Simulation summary

Q: What does PBEsol on r2SCAN+rVV10 geometries give for a freestanding (1̄11)-oriented monoclinic ZrO₂ (P21/c) thin film with a thickness of 6 cation layers (with 2 H2O taken up on each face, doped with 1 Ge for Zr per 44 Å² cell, dopants in the outermost cation layer) (remark: not checked against measurements; sensitive to the arrangement of H)?
A: The doping-induced shift of the dopant-side vacuum level relative to the far-side vacuum level is -0.44 eV.

Q: What does LDA on r2SCAN+rVV10 geometries give for a free-standing (100) film of 6 cation layers cut from polar orthorhombic (Pca21) Hf0.5Zr0.5O2 (polar axis c, Hf and Zr in alternate planes, 1×2 cell, bare, doped with 1 Ca for Hf and 1 O vacancy per 51 Å² cell, dopants in the middle layers) (remark: not checked against measurements; the doped film is only metastable; includes a rearrangement of a face; its sign can depend on which middle layer the dopants took)?
A: The change in vacuum level difference upon doping (initially higher-E_vac face minus initially lower-E_vac face) is -0.19 eV.

Task: estimate the r2SCAN+rVV10 result for an isolated slab with 6 metal-atom layers built from bulk ferroelectric Pca21 Hf₀.₅Zr₀.₅O₂ in the (001) orientation (P along c, Hf and Zr in alternate planes, 1×2 periodicity, 2 OH⁻ on the positive polar surface and 2 H⁺ on the negative polar surface, doping 1 Be_Hf and 1 V_O per 53 Å², dopant sites in the central layers) (remark: not checked against measurements; the doped film is only metastable; includes a rearrangement of a face; sensitive to the arrangement of H; its sign can depend on which middle layer the dopants took).
Answer: change in vacuum-level offset upon doping (positive-polarization face minus negative-polarization face) 0.76 eV

Task: estimate the r2SCAN on r2SCAN+rVV10 geometries result for an isolated slab with 6 metal-atom layers built from bulk ferroelectric Pca21 ZrO₂ in the (111) orientation (P ∥ c, 1 OH⁻ (positive face) and 1 H⁺ (negative face) per 46 Å² cell, with 1 Sr in place of Zr and 1 missing O, dopants in the +P face's outermost cation layer) (remark: not checked against measurements; includes a lasting rearrangement of the host; sensitive to the arrangement of H).
Answer: change in vacuum-level offset upon doping (positive-polarization face minus negative-polarization face) -0.84 eV